We ran DFT (r2SCAN) on Sb2AsO8P (P-1) and found that its volumetric mass density is 4.51 g cm⁻³, its energy above the convex hull of competing phases is 14 meV/atom and its cohesive energy per atom is 4.54 eV per atom. When ThSe2 (P21/m) is calculated with rev-vdW-DF2, the volumetric mass density is 8.52 g cm⁻³ and the energy above the convex hull of competing phases is 12 meV/atom. Experimentally, ThSe2 (PbCl2 type, Pnma) has a density of 8.5 g/cm³ (X-ray density, X-ray diffraction).